Calculated properties

Calculations on substitutional tantalum on the tungsten site (Ta_W) in cubic double perovskite barium magnesium tungstate (1 out of 4) with PET-OMAD-S (machine-learned potential) yield an energy of substitution of -1.27 eV.
Calculations on substitutional aluminum on the germanium site (Al_Ge) in GeSi3C3Sn (space group P3m1, no. 156) (1 out of 4) with SCAN (remark: doubtful: it includes the strain energy of another functional's geometry) yield an energy of substitution of 0.01 eV.
With PET-MAD-S 1.6 (machine-learned potential), we obtain for substitutional molybdenum on the bismuth site (Mo_Bi) in Li2NbBiO6 (space group R3, no. 146) (1 out of 4) an energy of substitution of -5.73 eV.
With AM05, we obtain for substitutional silver on the magnesium site (Ag_Mg) in ordered Mg0.5Zn0.5O (space group Pmc21, no. 26) (1 out of 8) (remark: doubtful: it includes the strain energy of another functional's geometry) an energy of substitution of 6.37 eV.
Calculations on substitutional arsenic on the phosphorus site (As_P) in LaIrP (space group I41md, no. 109) (1 out of 10) with PET-MAD-S 1.6 (machine-learned potential) yield an energy of substitution of 0.46 eV.
Calculations on Sn substituting for Mo (site 2 of 2) in WMoTe2SSe (space group P1) (1 in 4) with r2SCAN+D3(BJ) yield an energy of substitution of 3.75 eV.
Calculations on substitutional arsenic on the selenium site (As_Se) (next to 3 Mo) in WMo2S3Se3 (space group Cm, no. 8) (1 out of 9) with PBE+D3(BJ) yield an energy of substitution of 1.30 eV.
Calculations on substitutional gallium on the silicon site (Ga_Si) in malayaite (CaSnSiO5) (1 out of 4) with MACE-MPA-0 (machine-learned potential) yield an energy of substitution of 4.32 eV.
With DFT-PBEsol, we obtain for substitutional boron on the carbon site (B_C) (next to 1 Hf and 3 Mo) in Hf2MoSiC4 (space group P3m1, no. 156) (1 out of 16) an energy of substitution of 0.70 eV.
With DFT (LDA), we obtain for substitutional antimony on the tellurium site (Sb_Te) in PtTe (space group R-3m, no. 166) (1 out of 14) (remark: doubtful: it includes the strain energy of another functional's geometry) an energy of substitution of 0.12 eV.
Calculations on As substituting for S in MoSTe (space group P-3m1) (under -0.8% of biaxial strain in the (0001) plane (on the ordered crystal's own axes), 1 in 8) with MACE-MPA-0+D3(BJ) (machine-learned potential) yield an energy of substitution of 1.30 eV.
With PET-MAD-S 1.6 (machine-learned potential), we obtain for Sb substituting for Te in PtSTe (space group P3m1) (1 in 9) (remark: doubtful: it relaxed to a cell whose proportions differ from the given one's by over 8%) an energy of substitution of -0.13 eV.
With DFT (LDA), we obtain for substitutional silicon on the gallium site (Si_Ga) in Li2IrGa (space group F-43m, no. 216) (1 out of 8) (remark: doubtful: it includes the strain energy of another functional's geometry) an energy of substitution of -0.72 eV.
Calculations on substitutional bismuth on the germanium site (Bi_Ge) in ordered Ge0.5Sn0.5O2 (space group Cmmm, no. 65) (1 out of 4) with DFT-r2SCAN yield an energy of substitution of 3.20 eV.
Calculations on substitutional calcium on the thallium site (Ca_Tl) in ScTlS2 (space group P63/mmc, no. 194) (1 out of 8) with DFT-PBEsol yield an energy of substitution of -2.05 eV.
Calculations on Pb substituting for Bi (site 1 of 3) in Bi3SbTe6 (space group Cm) (1 in 9) with PBE+D3(BJ) yield an energy of substitution of 0.20 eV.
Calculations on substitutional phosphorus on the silicon site (P_Si) (site 1 of 5) in SnSi5C6 (space group Pm, no. 6) (1 out of 10) with DFT-PBEsol yield an energy of substitution of 1.58 eV.
Calculations on Al substituting for Ge (site 2 of 9) in Si3Ge9N16 (space group P1) (1 in 9) with RPBE (remark: doubtful: it includes the strain energy of another functional's geometry) yield an energy of substitution of -0.95 eV.
With DFT (LDA), we obtain for substitutional antimony on the tin site (Sb_Sn) in Cd2Sn2GeO8 (space group P-1, no. 2) (1 out of 4) (remark: doubtful: it includes the strain energy of another functional's geometry) an energy of substitution of 1.48 eV.
With DFT-PBE, we obtain for substitutional phosphorus on the carbon site (P_C) (next to 3 Hf and 3 Zr) in Hf2ZrC3 (space group P-3m1, no. 164) (1 out of 12) (remark: doubtful: it includes the strain energy of another functional's geometry) an energy of substitution of 0.34 eV.
Calculations on substitutional gallium on the tin site (Ga_Sn) in AgSn2 (space group Fm-3m, no. 225) (1 out of 16) with MACE-MPA-0 (machine-learned potential) yield an energy of substitution of 0.05 eV.
Calculations on substitutional indium on the gallium site (In_Ga) in ordered Ga0.5Al0.5P0.5As0.5 (space group Pmm2, no. 25) (1 out of 8) with DFT (LDA) (remark: doubtful: it includes the strain energy of another functional's geometry) yield an energy of substitution of 0.33 eV.
With DFT-PBE, we obtain for substitutional titanium on the vanadium site (Ti_V) in cubic Laves phase HfV2 (1 out of 16) an energy of substitution of 0.31 eV.
Calculations on Ga substituting for Si in Pd2SiGe (space group Pmc21) (1 in 8) with DFT-PBEsol yield an energy of substitution of -0.32 eV.